Simulation summary

[r2SCAN+rVV10 with HSE06 band edges] I-42m Cu2WS4(001) on Pm-3m Rb3AuO(100): ΔE_v (Cu2WS4 relative to Rb3AuO) = -0.47 eV, ΔE_c (Cu2WS4 relative to Rb3AuO) = 0.85 eV
[r2SCAN+rVV10 with HSE06 band edges] orthorhombic TiP2S6(100) on top of cubic AlP(100): ΔE_v (TiP2S6 relative to AlP) = -0.80 eV, ΔE_c (TiP2S6 relative to AlP) = -0.74 eV
[r2SCAN+rVV10 with HSE06 band edges] Pnma Mg2SiO4(101) on I4mm Pb2ZrTiO6(110) [perovskite (100)]: ΔE_v (Mg2SiO4 relative to Pb2ZrTiO6) = -1.41 eV
[r2SCAN+rVV10 with HSE06 band edges] orthorhombic KO(111) on top of hexagonal CuI(10-10): ΔE_v (KO relative to CuI) = 0.12 eV, ΔE_c (KO relative to CuI) = 1.76 eV
[HSE] I-42d ZnSnP2(100) on F-43m GaAs(100), fit 2 (remark: not checked against measurements): ΔE_v (ZnSnP2 relative to GaAs) = -0.29 eV, ΔE_c (ZnSnP2 relative to GaAs) = 0.09 eV; vs expt.: the interface of GaAs with ZnSnP2: valence band offset = 0.13 eV (GaAs's edge is the higher, staggered gaps), conduction band offset = 0.03 eV (in size, staggered gaps)
[r2SCAN+rVV10 with HSE06 band edges] orthorhombic LaLuO3(001) on top of orthorhombic Rh2S3(001): ΔE_v (LaLuO3 relative to Rh2S3) = -1.91 eV, ΔE_c (LaLuO3 relative to Rh2S3) = 3.50 eV
[r2SCAN+rVV10 with HSE06 band edges] cubic MgTe2(110) on top of tetragonal AlInP2(100) [zincblende (110)]: ΔE_v (MgTe2 relative to AlInP2) = 0.15 eV, ΔE_c (MgTe2 relative to AlInP2) = -0.29 eV
[r2SCAN+rVV10 with HSE06 band edges] monoclinic Lu2SiO5(10-1) on top of hexagonal GdInO3(10-10) (remark: 4f levels left out): ΔE_v (Lu2SiO5 relative to GdInO3) = -0.53 eV, ΔE_c (Lu2SiO5 relative to GdInO3) = 2.44 eV
[r2SCAN+rVV10 with HSE06 band edges] rhombohedral CdCN2(01-12) on top of NaCl-type TbN(100) (remark: 4f levels left out): ΔE_v (CdCN2 relative to TbN) = -1.44 eV, ΔE_c (CdCN2 relative to TbN) = 1.43 eV